Simulation summary

r2SCAN+rVV10 run on ZrN (P6₃/mmc) finished: density of states within about 0.2 eV of the Fermi level = 0.305 states/eV per atom, mean Fermi velocity = 6.289 10⁵ m/s
DFT-r2SCAN run on TaNb₃C₃ (R3m), +1% biaxial strain in the (0001) plane finished: density of states within about 0.2 eV of the Fermi level = 0.294 states/eV per atom, energy relative to the unstrained cell = 4.317 meV/atom, mean in-plane stress, positive in tension = 5.453 GPa
DFT-PBEsol run on BaLaFe₂O₆ (Fm-3m), no spin finished: density of states within about 0.2 eV of the Fermi level = 1.549 states/eV per atom, energy relative to the ferromagnetic start = 849.0 meV per Fe atom
LAK run on BaSn₂PAs (P4mm) (remark: doubtful) finished: density of states within about 0.2 eV of the Fermi level = 0.394 states/eV per atom
SCAN run on MoSb₂ (Pnnm), +1.6% biaxial strain in the (001) plane finished: density of states within about 0.2 eV of the Fermi level = 1.014 states/eV per atom
LAK run on MgCoO₃ (Pm-3m) finished: density of states within about 0.2 eV of the Fermi level = 0.592 states/eV per atom, spin polarisation near the Fermi level = -76.04 %, largest spin moment on one atom = 2.078 μB
DFT-PBEsol run on AgPt₇ (Fm-3m) (remark: doubtful) finished: density of states within about 0.2 eV of the Fermi level = 1.234 states/eV per atom
PW91 run on TaMoSTe₃ (P3m1) finished: density of states within about 0.2 eV of the Fermi level = 0.557 states/eV per atom
DFT-PBEsol run on CuPTe2 (P-4m2) finished: density of states within about 0.2 eV of the Fermi level = 0.319 states/eV per atom, mean Fermi velocity = 6.050 10⁵ m/s
DFT-r2SCAN run on Ag₆ZnSn (Pmm2), at 10 GPa finished: density of states within about 0.2 eV of the Fermi level = 0.301 states/eV per atom
DFT-PBE run on γ′-Fe₄C (Pm-3m), +0.8% uniaxial strain along [110] finished: density of states within about 0.2 eV of the Fermi level = 1.023 states/eV per atom, spin polarisation near the Fermi level = -71.13 %, largest spin moment on one atom = 2.801 μB, energy relative to the unstrained cell = 0.201 meV/atom, uniaxial stress, positive in tension = 0.899 GPa
DFT (LDA) run on CaRuO₂Se (P4/mmm), at 15 GPa finished: density of states within about 0.2 eV of the Fermi level = 0.465 states/eV per atom
PBE+D3(BJ) run on Hf₂TiSe₆ (P-3m1), +2.4% biaxial strain in the (11-20) plane (remark: doubtful) finished: density of states within about 0.2 eV of the Fermi level = 0.127 states/eV per atom
DFT-PBE run on RuCoAl₂ (P4/mmm) finished: density of states within about 0.2 eV of the Fermi level = 0.555 states/eV per atom, mean Fermi velocity = 3.959 10⁵ m/s
revPBE run on RuNi (P4/mmm) finished: density of states within about 0.2 eV of the Fermi level = 1.456 states/eV per atom, mean Fermi velocity = 3.499 10⁵ m/s
vdW-DF-C09 run on MnCoNi₆ (P4/mmm) finished: density of states within about 0.2 eV of the Fermi level = 1.211 states/eV per atom, spin polarisation near the Fermi level = -58.43 %, largest spin moment on one atom = 3.200 μB
RPBE run on AuIn₂ (I4/mmm), on the lattice of CuIn2 finished: density of states within about 0.2 eV of the Fermi level = 0.375 states/eV per atom, mean Fermi velocity = 12.38 10⁵ m/s
DFT-PBEsol run on TaNbB2 (R-3m) finished: density of states within about 0.2 eV of the Fermi level = 0.197 states/eV per atom, mean Fermi velocity = 6.159 10⁵ m/s
DFT-PBE run on Fe₃Co₂Ni (P4/mmm) finished: density of states within about 0.2 eV of the Fermi level = 0.899 states/eV per atom, spin polarisation near the Fermi level = -71.26 %, largest spin moment on one atom = 2.763 μB
DFT-PBEsol run on TiWSi4 (Amm2) finished: density of states within about 0.2 eV of the Fermi level = 0.558 states/eV per atom
DFT-PBEsol run on Zr₂TiC (P6₃/mmc), +0.8% biaxial strain in the (0001) plane finished: density of states within about 0.2 eV of the Fermi level = 0.629 states/eV per atom, energy relative to the unstrained cell = 1.899 meV/atom, mean in-plane stress, positive in tension = 2.375 GPa
AM05 run on FeAs (F-43m) finished: density of states within about 0.2 eV of the Fermi level = 0.898 states/eV per atom, mean Fermi velocity = 3.246 10⁵ m/s
optB88-vdW run on MoReTe₄ (P-6m2), at 6 GPa finished: density of states within about 0.2 eV of the Fermi level = 0.608 states/eV per atom
DFT-PBEsol run on Ti₂Zr₂MoC₅ (R3m), +3% biaxial strain in the (0001) plane, other dimensions held finished: density of states within about 0.2 eV of the Fermi level = 0.287 states/eV per atom, energy relative to the unstrained cell = 37.03 meV/atom, mean in-plane stress, positive in tension = 16.81 GPa
TPSS run on A15 Nb₃Ir finished: density of states within about 0.2 eV of the Fermi level = 0.654 states/eV per atom
DFT-PBEsol run on Ag₃Cu₃Sn₂ (Pm), +3% uniaxial strain along [100] (remark: doubtful: the k-mesh, or the interpolation on it, may be too coarse) finished: density of states within about 0.2 eV of the Fermi level = 0.276 states/eV per atom
DFT-PBEsol run on Mg₂HgSn₂S₅ (I4/mmm) (remark: doubtful) finished: density of states within about 0.2 eV of the Fermi level = 0.186 states/eV per atom
DFT (LDA) run on Pt2NiCu3 (Cm), -3% biaxial strain in the (001) plane (remark: doubtful: the average over energy may be far from the value at the Fermi level itself, and can even change the other way) finished: density of states within about 0.2 eV of the Fermi level = 0.696 states/eV per atom
DFT-r2SCAN run on Mo₂P₃F₃ (Cmmm) finished: density of states within about 0.2 eV of the Fermi level = 0.391 states/eV per atom
DFT-PBEsol run on Ba₂VNbO₆ (P4/mmm) finished: density of states within about 0.2 eV of the Fermi level = 0.289 states/eV per atom, spin polarisation near the Fermi level = 38.93 %, shear modulus (Hill average) = 107.8 GPa, Young's modulus (Hill average) = 264.3 GPa, elastic constant C11 = 308.1 GPa, elastic constant C12 = 94.08 GPa
DFT-PBEsol run on LiOsO₃ (R-3c), +1.5% biaxial strain in the (0001) plane, other dimensions held finished: density of states within about 0.2 eV of the Fermi level = 0.566 states/eV per atom, energy relative to the unstrained cell = 6.361 meV/atom, mean in-plane stress, positive in tension = 6.564 GPa
DFT-r2SCAN run on Zr₂Ge₂TeO (P4mm) (remark: doubtful) finished: density of states within about 0.2 eV of the Fermi level = 0.143 states/eV per atom